Computed values

[ωB97M-V//ωB97X-D3(BJ)] gas-phase electron-impact ion-pair formation MoCl₅(SH) + e⁻ → MoCl₄(SH)⁺ (weakly bound complex) + Cl⁻ + e⁻ (remark: not checked against measurements): 0 K thermochemical threshold energy = 5.54 eV
[ωB97M-V//r2SCAN+rVV10] OH adsorbed on α-cristobalite SiO2(101) with 4.9 Si-CH3 per nm², coverage 0.61 per nm², intact (remark: not checked against measurements; at best metastable, as a reacted form is lower in r2SCAN+rVV10): binding energy to the surface (negative if bound) = -0.34 eV
[DD-r2SCAN] Si, migration of the oxygen interstitial, path: the lowest for long-range travel, charge 0 (remark: the same calculation in r2SCAN missed its lab check): pressure derivative of the migration barrier, dE_m/dP = -7.0 Å³, strain derivative of the migration barrier for biaxial strain in the (001) plane (tensile positive), minimum over orientations = 29 meV/%, rate of change of the diffusion barrier with equibiaxial tensile strain in the (001) plane, highest value over orientations = 106 meV/%, smallest signed change in migration barrier per unit tensile strain over all orientations, uniaxial stress along [110] = 13 meV/%, highest change in migration barrier per unit tensile strain over all orientations, uniaxial stress along [110] = 69 meV/%
[r2SCAN+rVV10] CH₂ adsorbed on Ir(111)-(2×2)-O with 0.25 ML O in fcc hollows, molecularly adsorbed at 0.98 per nm² (remark: partly dissociated, with a bond stretched by over 18%; at best metastable, as a reacted form is lower in r2SCAN+rVV10): shortest bond from adsorbate C to surface Ir = 2.01 Å, shortest bond from adsorbate H to surface Ir = 1.74 Å, largest C-H bond length change upon adsorption = 0.204 Å
[ωB97M-V//PBE0-D3(BJ)] gas-phase reaction SnCl3(O2CH) → SnHCl3 + CO2 (remark: not checked against measurements): ΔH_rxn at 298 K = 18.0 kJ mol⁻¹, ΔG (298 K, 1 bar) = -25 kJ mol⁻¹, ΔG (500 K, 1 bar) = -55 kJ mol⁻¹, ΔG (700 K, 1 bar) = -86 kJ mol⁻¹
[r2SCAN+rVV10] adsorbed Rh cluster of size n = 2 on Pt(111), most stable structure located, not reacted with the substrate (remark: this method missed its lab check; includes a change of the slab's own moment; the program warned about an electronic state): per-atom dissociation energy of the supported cluster into isolated adatoms = 0.35 eV, detachment energy of one atom to an isolated adatom = 0.71 eV
[RPBE ΔSCF on r2SCAN+rVV10 geometries] bare NiSi (010) substrate (Pnma axes, b < a, c), O atom (in Cl3MoO; bonded to Mo, and to Si of the surface) of reacted MoOCl4 (split into Cl3MoO (on Ni and Si) and Cl (on Si)), adsorbed at an areal density of 0.89/nm² (remark: its lab check passed, but had no case like this; the thin slab distorts; the surface is metastable, as it has a lower form; other products may be lower): O 1s BE (vs. E_F, one-point calibration to experiment) = 530.39 eV
[transition-state theory on rev-vdW-DF2//r2SCAN+rVV10] pristine Mo(110), Mo(CO)6 adsorbed on a full inhibitor layer of acetylacetone (enol) (bound by Hacac → C5H7O2* + ½ H2; 3.3 per nm²), 10 Pa gas pressure, 1.54 nm² cell (remark: not checked against measurements; with estimated vibrations): log10 θ_mol,eq (fractional, non-reactive) at 250 °C = -9.7
[LDA] polar Pca2₁ phase of Hf₀.₅Zr₀.₅O₂ with 6.25 cat.% Er and compensating vacancies on 1.56% of O sites, (111) film, +2% biaxial strain, Hf₁₅Zr₁₅Er₂O₆₃ SQS cell, single domain, axis 1 = long axis, axis 3 ∥ P (fluorite reference) (remark: not checked against measurements): C11 = 342 GPa, C22 = 379 GPa, C33 = 375 GPa, C23 = 122 GPa, C13 = 106 GPa, C12 = 133 GPa
[scalar-relativistic LDA] nickel–tantalum neutral-atom pair in isolation, lowest potential curve found, separated-atom asymptote set to zero (remark: not checked against measurements; lacks spin-orbit coupling, which matters here): V(r = 1.6 Å) = 0.404 eV, V(r = 1.8 Å) = -3.463 eV, V(r = 2 Å) = -4.579 eV
[ωB97M-V//r2SCAN+rVV10] a-Al₂O₃ with a surface OH coverage of 7.2 per nm², TiCl4 adsorbed, 1.11 nm² of surface per supercell (remark: not checked against measurements; one patch of a glass that a learned potential made; the slab has a lower form): non-dissociative adsorption energy (negative if bound) = -1.71 eV
[PBE0-D3(BJ)/SMD//B3LYP-D4 with no outer waters] aqueous-phase complexation reaction Ti(OH)₄(H₂O)₂ + C₆H₈O₇ ⇌ Ti(C₆H₅O₇)(OH)(H₂O)₂ + 3 H₂O, ligand, in any protonation state: citrate (remark: not checked against measurements, and ωB97M-V/SMD's mean absolute error on binding constants is 8.1 log units): log K_eq at 25 °C = 14.2
[ωB97X-D3(BJ)] vapor-phase oxidative addition (OA) step Mo(C₆H₆)(CO)₂ + NH₃ → MoH(C₆H₆)(NH₂)(CO)₂: charge on the molybdenum centre in the product by Hirshfeld partitioning = 0.34 e
[PBEsol + Boltzmann transport with a constant mean free path] B2 RhZn, r2SCAN-relaxed structure (remark: the same calculation in r2SCAN missed its lab check): apparent charge-carrier density from the modulus of the mean Hall constant at 295 K = 3.76 ×10²² cm⁻³, μ_H(295 K) per nm of mean free path = 2.28 cm²/(V s)
[LAK on r2SCAN geometries] amorphous 3:1:2 indium-gallium-zinc oxide, O atom (bonded to 2 In and 1 Zn; to 3 In and 1 Zn without the defect; 2.70 Å from the defect) at an O vacancy holding two H (charge 0; as two H on metals; the missing O was bonded to 1 In, 1 Ga and 2 Zn; nearest metals Zn at 1.9 Å, Ga at 1.9 Å, Zn at 2.2 Å, In at 2.8 Å and Ga at 3.4 Å) (remark: such values missed their lab check; a learned potential made the glass): ¹⁷O quadrupolar coupling constant C_Q = 5.41 MHz
[CCSD(T)//ωB97X-D3(BJ)] I atom elimination from AsI₂ upon gas-phase electron capture to leave the AsI⁻ anion (remark: not checked against measurements): 0 K thermochemical threshold energy = 0.36 eV
[PBE0-D3(BJ)//ωB97X-D3(BJ)] gas-phase reaction Si(CH3)3(NHSi(CH3)3) + HOSiH2OSiH2OH → Si(CH3)3(OSiH2OSiH2OH) + Si(CH3)3(NH2), path: proton relay through the neighboring OH; second reactant: a molecular model of a pair of neighbouring silanols; surface modeled: silica (remark: not checked against measurements; the direct proton transfer may be lower; part of the path wasn't followed, so the barrier may be higher): ΔH‡(298 K) relative to separated reactants on the singlet surface = 50.4 kJ mol⁻¹
[B2GP-PLYP-D3(BJ)//ωB97X-D3(BJ)] gaseous W(CO)2(N2), name: dicarbonyl(dinitrogen)tungsten: triplet energy relative to the singlet (without ZPE) = 0.57 eV
[PBEsol] wz-Al₀.₇₅Sc₀.₂₅N with a cation-site Y concentration of 16.7%, (0001) film, +1% epitaxial strain, one Al₂₈Sc₁₂Y₈N₄₈ SQS supercell (remark: not checked against measurements): lattice parameter a = 3.392 Å, c = 4.950 Å
[r2SCAN+rVV10//rev-vdW-DF2] the reaction Mo(OH)* → MoO* + H* on Mo/N-terminated β-Mo2N(001) (remark: the same calculation in rev-vdW-DF2 missed its lab check): transition-state energy relative to the adsorbed reactant = 1.14 eV
[PBEsol] Ta cluster with 2 atoms on a free-standing MoS₂ single layer containing V_S at one in 16 top S sites, most stable structure located, not reacted with the substrate (remark: the same calculation in r2SCAN+rVV10 missed its lab check; rests on an intact structure that is metastable against reacting with the surface; the program warned about an electronic state; the flat form isn't level): per-atom energy with the bulk metal as zero = 2.50 eV, binding energy per atom relative to free atoms (positive = bound) = 6.43 eV
[HSE06-D3(BJ)//r2SCAN+rVV10] amorphous HfO2 with 6.7 F per nm², etch step *HfF4 + *O + HF(g) + H2O(g) → *HfF4-F + *O-H + H2O(g) (HF splitting its H-F bond over HfF4 and O, with H2O as the proton's relay), at a site where one Hf atom starts bonded to O at 1.96, O at 2.03, O at 2.03, F at 2.16, F at 2.18, F at 2.25, F at 2.43 Å, 1.19 nm² cell (remark: not checked against measurements; a barrierless path may exist; a higher saddle may lie on the way; one patch of a glass that a learned potential made; one site of one small amorphous model; other bonds change too; the saddle covers only a later part of the step; the surface is metastable, as it has a lower form): overall activation barrier including product desorption (maximum energy increase from any state to a subsequent one) = 0.60 eV
[PBEsol on HSE06 geometries] indium gallium zinc oxide (InGaZnO₄) (P2/m, No. 10), Fe(Ga), Ga and Zn ordered in rows, charge +1, spin 2, about Cs symmetry, nucleus: Fe with 5 O at 1.81 to 1.98 Å, part of the defect and with the most spin: site spin magnetisation (Voronoi-cell integration) = 3.141 electrons
[r2SCAN + T-matrix and Boltzmann transport] C (Fd3̄m, No. 227), Mnᵢ, q = +1, without phonon-carrier scattering (remark: this method missed its lab check on dopants that give free carriers; rough, as a distortion around the defect is nearly unstable): defect density required to reduce the lattice thermal conductivity by 10% at 300 K = 6.9e+17 cm⁻³, defect density required to reduce the lattice thermal conductivity by 50% at 300 K = 9.1e+18 cm⁻³
[r2SCAN] lithium rhodium germanide (LiRh₂Ge) (Fm3̄m, No. 225), r2SCAN-relaxed structure: ρ₀λ product (constant mean free path approximation) = 11.0 ×10⁻¹⁶ Ω m²
[DD-r2SCAN] MgO (Fm-3m), vacancy of Mg, in its lowest form at each charge (remark: the supercell may bias an open shell's anisotropy; not checked against measurements): lowest (most negative or least positive) strain derivative of the formation energy among defect orientations, (001) biaxial tension, charge state -1, Fermi level at the valence band maximum = -71 meV/%, upper bound over defect orientations of the formation energy change per unit tensile biaxial strain in the (001) plane, charge -1, Fermi level at VBM = -38 meV/%, strain sensitivity of the defect formation energy under [110] uniaxial tensile stress, signed minimum over orientations (q = -1, Fermi level at VBM) = -33 meV/%, max ∂E_form/∂ε for [110] uniaxial stress, tension positive, maximum taken over orientations, charge state q = -1, ε_F = VBM = -18 meV/%
[r2SCAN+rVV10] unsupported (010) nanosheet comprising 6 cationic layers of orthorhombic Pca21-Hf₀.₅Zr₀.₅O₂, polar c axis, alternating Hf/Zr planes, 1 × (O → 2 Cl) per 27 Å² surface cell on each side (remark: not checked against measurements): γ_surf (mean of both faces, relative to the crystal and free HCl and H2O at 0 K) = 1.18 J/m2, energy measured from bulk monoclinic (P21/c) and reservoirs of free HCl and H₂O at 0 K = 363.7 meV per cation, parent-crystal ΔE vs. bulk monoclinic (P21/c) = 38.7 meV per cation, total-energy change per oxygen atom of the bare film replaced by 2 Cl, with uptake of HCl and release of H₂O (exothermic if negative) = -1.700 eV, magnitude of the vacuum-level offset between the two faces = 0.00 eV, ionization energy shift with respect to the bare film (referenced to the bulk band edge, average of both faces) = 1.16 eV
[B2GP-PLYP-D3(BJ)//ωB97X-D3(BJ)] gas-phase dissociative electron attachment e⁻ + CF3C≡CH → CF3CC + H⁻, parent molecule: 3,3,3-trifluoropropyne (remark: not checked against measurements): 0 K thermochemical threshold energy = 5.31 eV
[r2SCAN+rVV10] tetragonal Hf₀.₅Zr₀.₅O₂ in P42/nmc with La at 6.25% and Y at 6.25% of the cation sites and O vacancies at 3.12% of the O sites for charge neutrality, fully relaxed, single Hf₁₄Zr₁₄La₂Y₂O₆₂ SQS: average Bader charge of La = 2.15 e, average Bader charge of Hf = 2.73 e, average Bader charge of Zr = 2.69 e, average Bader charge of Y = 2.26 e, average Bader charge of O = -1.37 e
[r2SCAN+rVV10] unsupported (111) nanosheet comprising 5 cationic layers of orthorhombic Pca21-ZrO₂, polar direction c, strained +3% along both in-plane directions, compensating ions added per 49 Å² cell: 1 OH⁻ on the positive side, 1 H⁺ on the negative side (remark: not checked against measurements): average Bader charge per cation in cation layer 1 from the P+ surface = 2.65 e, average Bader charge per cation in cation layer 2 from the P+ surface = 2.68 e, average Bader charge per cation in cation layer 3 from the P+ surface = 2.68 e, average Bader charge per cation in cation layer 4 from the P+ surface = 2.68 e, average Bader charge per cation in cation layer 5 from the P+ surface = 2.65 e
[PBEsol (partly with r2SCAN force constants) + T-matrix and Boltzmann transport] gallium arsenide (GaAs), Bi(Ga), neutral charge state (remark: the same calculation in r2SCAN missed its lab check; from a small supercell, whose images affect the defect strongly): defect density required to reduce the lattice thermal conductivity by 10% at 300 K = 3.1e+18 cm⁻³, defect density required to reduce the lattice thermal conductivity by 50% at 300 K = 7.6e+19 cm⁻³
[HSE06 (partly with r2SCAN force constants) + T-matrix and Boltzmann transport] beta-Si₃N₄ (P6₃/m, No. 176), Ta(Si), direction-averaged, defect charge +1, carrier-phonon scattering not included (remark: the same calculation in r2SCAN missed its lab check on dopants that give free carriers; the defect's scattering is probably a little low; this method makes the pure crystal's conductivity far too high; a defect's relative effect may be much too large): defect density required to reduce the lattice thermal conductivity by 10% at 300 K = 1.5e+18 cm⁻³, defect density required to reduce the lattice thermal conductivity by 50% at 300 K = 2.8e+19 cm⁻³